Simulation summary

When cubic AuV6Si (#200) is calculated with r2SCAN+D3(BJ), the N(E) within ~0.4 eV of EF is 1.018 states/eV per atom, the degree of spin polarisation around EF is -1.15 % and the maximum spin magnetic moment on a single atom is 0.420 Bohr magnetons.
We ran r2SCAN on Bi3Sb2Se2 (P-1) and found that its cell volume per atom is 32.4 Å³ per atom.
When Si substituting for Al in TiCu6Al (Pmm2) (1 in 4) is calculated with PBEsol, the lattice parameter a is 4.253 angstrom, the unit-cell parameter b is 5.091 angstrom, the lattice parameter c is 4.492 angstrom, the mean dopant-site bond length (CN = 12) is 2.559 angstrom and the relative change in mean atomic volume is -0.423 %.
When monoclinic MnCa5P4 (#8) is calculated with r2SCAN+rVV10 (remark: not the ground state; doubtful: it includes the strain energy of another functional's geometry), the enthalpy of formation is -1.21 eV/atom.
We ran r2SCAN on hexagonal RuBe2 (10-10) (#194) (7.5 Å film) and found that its surface formation energy is 3.07 J m-2.
We ran HSE06 on trigonal ordered Mg0.5Cd0.25Zn0.25O (#156) and found that its lattice parameter a is 3.335 angstrom, its lattice parameter c is 10.73 angstrom, its crystal density is 4.666 g/cm³, its mean NN distance is 1.993 angstrom and its shortest interatomic distance is 1.963 angstrom.
We ran HISS on trigonal Y2SSeH2 (11-20) (#164) (3.8 Å film) and found that its calculated smallest direct gap is 2.842 eV.
We ran PBEsol+DMFT on orthorhombic AlNiLaMg (#36) and found that its calculated band-gap energy is 0.00 eV.
When monoclinic LaCaSrBaTe4 (#10) is calculated with BEEF-vdW, the cell volume per atom is 37.5 Å³ per atom.
When Pd substituting for Cu in Pt5Cu2Ga (Pbam) (1 in 8) is calculated with PET-OMAD-S (machine-learned potential), the substitution energy E_sub is 0.28 eV.
We ran TASK on Na substituting for Sn in chalcopyrite ZnSnP2 (I-42d) (1 in 8) and found that its calculated widest band gap in the vicinity of the Fermi level is 1.441 eV and its calculated HOMO-LUMO gap is 0.000 eV. As measured, ZnSnP2 (chalcopyrite, I-42d) has a band gap of 1.45 eV (300 K, direct, undoped).
We ran HSEsol on tetragonal Pd2Pt3 (110) (#139) (3.9 Å film) and found that its N(E) within ~0.2 eV of EF is 1.141 states/eV per atom.
When a (0001) surface slab of RuV2 (about 13 Å thick ({111} on the underlying cubic axes)) is calculated with LDA, the N(E) within ~0.2 eV of EF is 0.955 states/eV per atom.
We ran r2SCAN on a neutral Se vacancy (site 1 of 2) in Sc4TeSe3 (Pmmm) (32-atom cell) and found that its N(E) within ~0.4 eV of EF is 0.672 states/eV per atom.
When orthorhombic ScYS3 (#63) is calculated with LDA, the calculated band-gap energy is 0.16 eV.
When orthorhombic Co5Si3 (#65) is calculated with PET-OMat-S (machine-learned potential), the cell volume per atom is 10.6 Å³ per atom.
When cubic SnRhZrLi (110) (#216) (6.8 Å film) is calculated with HISS+SOC, the ionization energy is 3.29 eV.
When orthorhombic Zn4NiPtSc2 (#38) is calculated with HSE06, the enthalpy of formation is -0.57 eV/atom.
When RhPdZnGa (F-43m) is calculated with PBEsol, the enthalpy of formation is -0.61 eV/atom.
We ran HSE06 on a neutral Mg monovacancy (V_Mg) (site 2 of 3) in rhombohedral Ni3Mg5O8 (#166) (32-atom cell) (remark: doubtful: the moment doesn't fit the electron count, so bands are partly filled on this k-mesh) and found that its calculated widest band gap in the vicinity of the Fermi level is 3.902 eV, its calculated HOMO-LUMO gap is 0.000 eV, its net spin magnetization integrated over the cell is 11.5 Bohr magnetons and its maximum spin magnetic moment on a single atom is 1.660 Bohr magnetons.
We ran rMS-RPBEl on a neutral Au-on-Ru antisite in ZrRuAu2 (P4/mmm) (32-atom cell) (remark: doubtful) and found that its N(E) within ~0.4 eV of EF is 0.532 states/eV per atom.
When orthorhombic GaZn3Ir2Fe4Ru2Ti4 (#42) is calculated with r2SCAN (remark: doubtful), the N(E) within ~0.4 eV of EF is 0.674 states/eV per atom, the degree of spin polarisation around EF is -57.95 % and the maximum spin magnetic moment on a single atom is 2.396 Bohr magnetons.
When an Ag atom occupying a Pt lattice site (Ag_Pt) (site 1 of 5) in tetragonal Zn3Pt12Nb (#123) (1 in 24) is calculated with N12, the N(E) within ~0.4 eV of EF is 0.664 states/eV per atom.
When Cd substituting for Al in GdAlO3 perovskite (Pnma) (1 in 8) is calculated with PBEsol, the lattice parameter a is 5.441 angstrom, the unit-cell parameter b is 7.499 angstrom, the lattice parameter c is 5.269 angstrom, the mean dopant-site bond length (CN = 6) is 2.141 angstrom and the relative change in mean atomic volume is 4.275 %.
We ran PET-OMat-S+D3(BJ) (machine-learned potential) on triclinic Cd3ZnHg2S2Se4 (#1) and found that its shear sound speed (polycrystalline) is 1.624 km/s and its θD from the mean sound velocity is 182.3 K.
We ran PET-OMat-S (machine-learned potential) on tetragonal SnWV (#139) and found that its cell volume per atom is 18.3 Å³ per atom.
When tetragonal Co4WTi5 (110) (#123) (4.3 Å film) is calculated with HSE06, the calculated band-gap energy is 0.00 eV.
When tetragonal In2Ba3O4S2 (101) (#139) (4.2 Å film) is calculated with HSE06, the calculated band-gap energy is 2.10 eV.
When a neutral Sn antisite on the Pd site (Sn_Pd) in tetragonal SnCuPd2 (#123) (32-atom cell) is calculated with HSE06, the N(E) within ~0.4 eV of EF is 0.338 states/eV per atom.
We ran r2SCAN on the (10-10) surface of TiPd7Cu4 (P-3m1) (3.7 Å film) and found that its mean NN distance is 2.469 angstrom, its separation of the film's two opposite outermost atomic planes is 2.426 angstrom and its shortest interatomic distance is 2.405 angstrom.
When Hf2NbCN2 (I4mm) is calculated with rMS-RPBEl (remark: doubtful: it includes the strain energy of another functional's geometry), the enthalpy of formation is -1.21 eV/atom.
We ran BLYP on orthorhombic Cu2AgI2Br2 (#35) and found that its N(E) within ~0.4 eV of EF is 0.794 states/eV per atom.